{"formula": "Hf-Mn-Ir compound Hf2MnIr", "sg": "No. 123", "xc": "r2SCAN", "hull distance [meV atom⁻¹]": 66}
{"formula": "BaTe2 (barium ditelluride)", "sg": "No. 12", "xc": "r2SCAN+rVV10", "hull distance [meV atom⁻¹]": 67}
{"formula": "V-Au-Al compound V4AuAl3", "sg": "No. 71", "xc": "r2SCAN", "hull distance [meV atom⁻¹]": 119}
{"formula": "Ti-Nb-Ir compound Ti3NbIr2", "sg": "No. 65", "xc": "r2SCAN", "hull distance [meV atom⁻¹]": 3}
{"formula": "zirconium tantalum carbide (Zr4TaC4)", "sg": "No. 87", "xc": "r2SCAN", "hull distance [meV atom⁻¹]": 73, "N(E_F) [per eV per atom]": 0.42, "bare electronic specific heat coefficient γ [mJ/(mol K²)]": 8.91, "N(E_F) with SOC [per eV per atom]": 0.44}
{"formula": "Ca-In-Sn compound Ca2In9Sn", "sg": "No. 123", "xc": "r2SCAN", "hull distance [meV atom⁻¹]": 65}
{"formula": "neptunium iridium silicide (NpIr2Si2)", "sg": "No. 129", "xc": "r2SCAN", "hull distance [meV atom⁻¹]": 10}
{"formula": "V-Cr-Al compound V4CrAl3", "sg": "No. 59", "xc": "r2SCAN", "hull distance [meV atom⁻¹]": 119}
{"formula": "Mn-Ni-Pt compound MnNi2Pt9", "sg": "No. 123", "xc": "r2SCAN", "hull distance [meV atom⁻¹]": 8, "N(E_F) [per eV per atom]": 0.94, "bare electronic specific heat coefficient γ [mJ/(mol K²)]": 26.5}
{"formula": "Sc2Mg2C", "sg": "R-3m", "xc": "r2SCAN", "hull distance [meV atom⁻¹]": 2, "cohesive energy [eV/atom]": 4.18, "N(E_F) [per eV per atom]": 0.35, "bare electronic specific heat coefficient γ [mJ/(mol K²)]": 4.15}
{"formula": "In8GaBi2", "sg": "C2/m", "xc": "r2SCAN", "hull distance [meV atom⁻¹]": 89}
{"formula": "Y4CTe2", "sg": "No. 12", "xc": "r2SCAN+rVV10", "hull distance [meV atom⁻¹]": 22, "cohesive energy [eV/atom]": 5.39, "N(E_F) [per eV per atom]": 0.29, "bare electronic specific heat coefficient γ [mJ/(mol K²)]": 4.76, "ΔH_f (incl. SOC) [eV/atom]": -1.089}
{"formula": "BiGeTeO6", "sg": "No. 163", "xc": "r2SCAN", "hull distance [meV atom⁻¹]": 152, "cohesive energy [eV/atom]": 4.10, "ΔH_f (incl. SOC) [eV/atom]": -1.207}
{"formula": "cobalt rhodium tantalum oxide (CoRhTaO6)", "sg": "No. 102", "xc": "r2SCAN+U", "hull distance [meV atom⁻¹]": 78, "N(E_F) [per eV per atom]": 0.06, "bare electronic specific heat coefficient γ [mJ/(mol K²)]": 1.35, "density [g/cm3]": 7.84, "ΔH_f (incl. SOC) [eV/atom]": -1.857}
{"formula": "ZrFeRhIn", "sg": "F-43m", "xc": "r2SCAN", "hull distance [meV atom⁻¹]": 128, "N(E_F) [per eV per atom]": 0.35, "bare electronic specific heat coefficient γ [mJ/(mol K²)]": 3.32}
{"formula": "CoF3 (cobalt trifluoride)", "sg": "No. 152", "xc": "r2SCAN+U", "hull distance [meV atom⁻¹]": 15, "density [g/cm3]": 3.50, "experiment": "CoF3 (phase not stated): density = 3.88 g/cm³ (hexagonal crystals)"}
{"formula": "In-Sn-Bi compound In12Sn3Bi", "sg": "No. 123", "xc": "r2SCAN", "hull distance [meV atom⁻¹]": 80}
{"formula": "Cu2LuCeO2Te2", "sg": "No. 99", "xc": "r2SCAN", "hull distance [meV atom⁻¹]": 56}
{"formula": "sodium lithium neptunium nitride (Na3LiNp2N6)", "sg": "No. 12", "xc": "r2SCAN", "hull distance [meV atom⁻¹]": 94}
{"formula": "yttrium rhenium carbide (Y3ReC3)", "sg": "No. 63", "xc": "r2SCAN", "hull distance [meV atom⁻¹]": 0.0, "cohesive energy [eV/atom]": 6.64, "N(E_F) [per eV per atom]": 0.30, "bare electronic specific heat coefficient γ [mJ/(mol K²)]": 5.04, "density [g/cm3]": 6.91, "ΔH_f (incl. SOC) [eV/atom]": -0.527}
{"formula": "barium bismuth phosphide (Ba5Bi2P)", "sg": "No. 62", "xc": "r2SCAN+rVV10", "hull distance [meV atom⁻¹]": 0.0, "cohesive energy [eV/atom]": 3.66, "density [g/cm3]": 5.75, "ΔH_f (incl. SOC) [eV/atom]": -1.174}
{"formula": "manganese ruthenium phosphide (MnRuP)", "sg": "No. 6", "xc": "r2SCAN", "hull distance [meV atom⁻¹]": 250, "cohesive energy [eV/atom]": 4.73, "N(E_F) [per eV per atom]": 0.45, "bare electronic specific heat coefficient γ [mJ/(mol K²)]": 3.15, "density [g/cm3]": 8.02}
{"formula": "V-Ag-Zn compound VAgZn2", "sg": "No. 123", "xc": "r2SCAN", "hull distance [meV atom⁻¹]": 38}
{"formula": "Cr-Co-Rh compound Cr5CoRh6", "sg": "No. 71", "xc": "r2SCAN", "hull distance [meV atom⁻¹]": 20}